Relaxed structures from a DFT study of the reaction I* + H* → HI(g) (recombinative desorption) at an adatom and the nearest rest atom (Si-I and Si-H) on otherwise clean Si(111)-2×2 with adatoms

They can include metastable forms and reference structures, such as a clean host or a free molecule. Learned potentials proposed many of the starting structures, and made any amorphous part.

A slab (H13ISi99), relaxed in r2SCAN+rVV10 with the first 36 atoms held:
113
Lattice="13.3149 0 0 6.6575 11.5311 0 0 0 27.5" pbc="T T F"
H 0 0 6
H 6.657 0 6
H 3.329 1.922 6
H 9.986 1.922 6
H 6.658 3.844 6
H 13.315 3.844 6
H 3.329 5.766 6
H 9.986 5.766 6
H 6.657 7.687 6
H 13.315 7.687 6
H 9.986 9.609 6
H 16.644 9.609 6
Si 0 0 7.49
Si 6.657 0 7.49
Si 3.329 1.922 7.49
Si 9.986 1.922 7.49
Si 6.658 3.844 7.49
Si 13.315 3.844 7.49
Si 3.329 5.766 7.49
Si 9.986 5.766 7.49
Si 6.657 7.687 7.49
Si 13.315 7.687 7.49
Si 9.986 9.609 7.49
Si 16.644 9.609 7.49
Si 2.219 0 8.275
Si 8.877 0 8.275
Si 5.548 1.922 8.275
Si 12.205 1.922 8.275
Si 2.219 3.844 8.275
Si 8.877 3.844 8.275
Si 5.548 5.766 8.275
Si 12.205 5.766 8.275
Si 8.877 7.687 8.275
Si 15.534 7.687 8.275
Si 5.548 9.609 8.275
Si 12.205 9.609 8.275
Si 2.213 0.006 10.639
Si 5.544 1.922 10.585
Si 12.209 1.922 10.636
Si 8.876 3.85 10.636
Si 15.528 3.838 10.639
Si 5.555 5.768 10.639
Si 12.207 5.769 10.585
Si 8.874 7.683 10.64
Si 15.531 7.692 10.64
Si 5.55 9.606 10.585
Si 12.213 9.607 10.639
Si 15.533 11.525 10.636
Si 4.45 0.019 11.393
Si 7.736 1.922 11.383
Si 4.45 3.824 11.393
Si 11.114 3.874 11.391
Si 14.399 5.766 11.401
Si 4.45 7.709 11.4
Si 11.108 7.666 11.4
Si 7.742 9.609 11.401
Si 17.771 11.501 11.391
Si 14.42 1.922 11.458
Si 7.769 5.765 11.459
Si 14.427 9.609 11.459
Si 4.478 0.056 13.748
Si 7.71 1.922 13.725
Si 4.479 3.787 13.748
Si 11.131 3.906 13.734
Si 17.789 11.469 13.734
Si 14.404 1.922 13.835
Si 7.776 5.775 13.836
Si 14.343 5.759 13.758
Si 11.131 7.614 13.756
Si 17.788 7.761 13.757
Si 7.686 9.617 13.757
Si 14.434 9.6 13.835
Si 9.994 1.922 14.17
Si 16.64 5.771 14.181
Si 9.983 9.603 14.182
Si 3.312 1.922 14.618
Si 6.674 3.85 14.632
Si 13.331 11.525 14.632
Si 13.308 0.008 14.675
Si 13.308 3.836 14.675
Si 9.983 5.756 14.673
Si 6.659 7.683 14.663
Si 13.317 7.693 14.663
Si 16.64 9.619 14.673
Si 9.989 1.925 16.407
Si 16.629 5.781 16.458
Si 9.973 9.602 16.459
Si 6.682 0.018 17.03
Si 3.339 1.924 17.012
Si 6.68 3.828 17.029
Si 13.203 3.946 17.083
Si 10.127 5.744 17.079
Si 13.239 7.55 17.07
Si 6.583 7.829 17.069
Si 16.784 9.635 17.08
Si 19.858 11.43 17.083
Si 9.007 0.165 17.64
Si 12.009 1.923 17.639
Si 9.006 3.683 17.639
Si 15.551 3.971 17.592
Si 5.424 5.79 17.59
Si 15.587 7.614 17.58
Si 8.93 7.765 17.58
Si 12.081 9.587 17.591
Si 8.892 11.408 17.593
Si 5.548 1.923 17.773
Si 12.2 5.763 18.188
Si 18.857 9.613 18.19
Si 16.634 5.781 18.87
Si 9.975 9.596 18.87
Si 9.99 1.924 19.052
H 5.535 1.923 19.267
I 9.954 1.927 21.53
